amorphous gallium zinc oxide with an atomic Ga:Zn ratio of 5:1, O atom (bonded to 3 Ga at 1.82 to 2.19 Å), defect-free, melt-quenched sample 6
functional: r²SCAN
remark: such values missed their lab check; a learned potential made the glass
C_Q(¹⁷O): 3.94 MHz
EFG asymmetry parameter η: 0.35

amorphous indium zinc oxide with an atomic In:Zn ratio of 1:1, O atom (bonded to 2 In and 2 Zn; 3.85 Å from the defect) at an O vacancy holding one H (charge +1; as H on metal; the missing O was bonded to 1 In and 3 Zn; nearest metals In at 1.8 Å, Zn at 2.1 Å, Zn at 2.3 Å, Zn at 3.1 Å and Zn at 3.3 Å)
functional: LAK on r2SCAN geometries
remark: such values missed their lab check; a learned potential made the glass; includes a lasting rearrangement of the glass
C_Q(¹⁷O): -1.73 MHz

amorphous indium gallium zinc oxide with an atomic ratio of In:Ga:Zn = 4:1:1, O atom (bonded to 2 In and 1 Zn; to 3 In and 1 Zn without the defect; 2.99 Å from the defect) at an O vacancy (charge +2; the missing O was bonded to 2 In and 1 Zn; nearest metals Zn at 1.9 Å, In at 1.9 Å, In at 2.3 Å, In at 3.1 Å and In at 3.2 Å)
functional: HSE06 on r2SCAN geometries
remark: such values missed their lab check; a learned potential made the glass
C_Q(¹⁷O): -4.73 MHz

amorphous gallium zinc oxide with an atomic Ga:Zn ratio of 1:1, O atom (bonded to 2 Ga and 1 Zn; 3.11 Å from the defect) at interstitial H (charge -1; as a hydroxyl; nearest metals Ga at 2.3 Å, Zn at 2.4 Å, Zn at 2.6 Å, Zn at 2.7 Å and Zn at 2.9 Å)
functional: HSE06 on r2SCAN geometries
remark: such values missed their lab check; a learned potential made the glass; metals trap two of the electrons
C_Q(¹⁷O): 5.13 MHz